Computed values

| Crystal | System | Method | Result |
|---|---|---|---|
| hydroxylated α-cristobalite SiO2(101) (single silanols, 4.9 OH/nm²) | reaction O-H* + Al2Me6 → O-Al2Me5* + CH4 (first ligand exchange), 1.63 nm² cell | r2SCAN+rVV10 | E_HOMO − E_vac of the slab before the reaction step -8.31 eV; lowest unoccupied eigenvalue of the slab prior to the step (E_vac = 0) -1.60 eV; ε_HOMO of the product slab relative to the vacuum level after removal of any volatile product -6.22 eV; energy of the slab's lowest unoccupied state relative to the vacuum level after reaction and removal of any gas-phase product -1.53 eV |
| hydroxylated α-Al2O3(0001) surface bearing 15.3 bridging OH per nm² | reaction O-H* + Al(iBu)3 → O-Al(iBu)2* + isobutane (first ligand exchange), 1.37 nm² cell | r2SCAN+rVV10 | ε_HOMO of the product slab relative to the vacuum level after removal of any volatile product -5.53 eV; energy of the slab's lowest unoccupied state relative to the vacuum level after reaction and removal of any gas-phase product -1.01 eV; change in outward dipole moment per cell from the pre-reaction to the post-reaction surface (any gaseous product removed) -0.48 e Å |